Calculated properties

2H-WSe<sub>2</sub> / r²SCAN+D4 / exfoliation energy per unit area: 20.5 meV/Å^2 / depth of the highest occupied state below the vacuum level in an isolated layer: 5.32 eV / total magnetic moment per area of an isolated single layer: 0 μB per nm² / calculated ΔE (lowest direct gap − fundamental gap, free-standing 1L): 0.00 eV / calculated bulk-to-monolayer band-gap widening: 0.52 eV
ZrTiAs in #62 / PBEsol / density: 6.89 g/cm³ / total DOS at the Fermi energy: 0.94 per eV per atom
Ba<sub>2</sub>Ti<sub>5</sub>O<sub>9</sub> in #25 / r²SCAN+U / calculated energy gap: 0.17 eV
Si<sub>4</sub>BiAs<sub>5</sub> in #164 / r2SCAN / total magnetic moment per atom: 0.00 μB/atom
CrZnSbTe in #186 / r2SCAN / ΔH<sub>f</sub>: -0.23 eV/atom
MgPt<sub>2</sub>O<sub>4</sub> in #80 / r2SCAN / ΔH<sub>f</sub>: -1.24 eV/atom
Ca<sub>3</sub>AsCl<sub>3</sub> in #221 / HSE06 / calculated energy gap: 2.73 eV
KY(SO<sub>4</sub>)<sub>2</sub> in #148 / HSE06 / calculated energy gap: 7.64 eV
YCoTe in #216 / r2SCAN / volume: 20.5 Å³/atom
YPtSn in #62 / r2SCAN / volume: 21.8 Å³/atom
LuOs2 in P63/mmc, no spin / r2SCAN / density: 17.79 g/cm³ / cohesion energy: 7.26 eV/atom / total DOS at the Fermi energy: 0.988 per eV per atom
MnVF<sub>6</sub> in #148 / r²SCAN+U / density: 3.47 g/cm³ / decomposition energy (negative if stable): -35 meV/atom
NaBiF6 in R-3 / r2SCAN / r2SCAN high-frequency relative permittivity: 2.08
dolomite CaMg(CO3)2 in R-3 / HSE06, of the electrons alone, at long wavelengths / refraction index: 1.604 / birefringence magnitude: 0.163 [expt.: refractive index 1.6 (dolomite, average index), size of the birefringence 0.179 (dolomite, single crystal, at 589 nm, maximum birefringence)]
NaSrCo<sub>2</sub>F<sub>7</sub> in #74 / a study of an altermagnet's splitting in HSE06 (with r²SCAN's k-mesh correction) (remark: from a coarse k-mesh) / HSE06-calculated average altermagnetic (AM) splitting of opposite-spin bands: 0.010 eV
matlockite PbClF / a fit to the RPA's screening (on r²SCAN's bands) / screening parameter μ: 1.29 Å⁻¹
CsMn2AsS in I4mm / r²SCAN+rVV10 / largest atomic magnetic moment: 3.92 μ_B / μ_0M_s: 0.00 T / FM stabilisation energy against the most favourable competing order: -471 meV per magnetic atom
NpZn<sub>2</sub> in #191 / PBE / total magnetic moment per atom: 1.39 μB/atom
SrPbTi<sub>2</sub>O<sub>6</sub> in #99 / r²SCANh / calculated energy gap: 2.61 eV [expt.: Pb0.5Sr0.5TiO3 (alloy): optical gap 3.55 eV (film)]
MnCrAsO<sub>6</sub> in #149 / r2SCAN / density: 5.47 g/cm³ / decomposition energy (negative if stable): 19 meV/atom / cohesion energy: 4.81 eV/atom
LiCoN in #62 / r2SCAN / ΔH<sub>f</sub>: -0.26 eV/atom
MgB<sub>4</sub>C<sub>2</sub>N<sub>2</sub> in #18 / r2SCAN / density: 2.27 g/cm³ / decomposition energy (negative if stable): 50 meV/atom / cohesion energy: 6.39 eV/atom
NaCu3Fe4O12 in Im-3 / r2SCAN / volume: 9.2 Å³/atom
Mg<sub>3</sub>Au<sub>2</sub>Ga<sub>4</sub> in #139 / PBE / volume: 18.8 Å³/atom